Simulation summary

Pb4Sn4SeS5Te2 (Fmm2); BEEF-vdW (remark: doubtful: the cell and its end members may not have kept one structure); energy of mixing from Pb2Sn2S3Te and Pb2Sn2Se3Te in the Pmm2 structure: 5.559 meV/atom
Pb2Sn2Se2STe (No. 25); HSE06 (remark: doubtful: it includes the strain energy of another functional's geometry); energy of mixing from Pb2Sn2S3Te and Pb2Sn2Se3Te in the Pmm2 structure: -4.049 meV/atom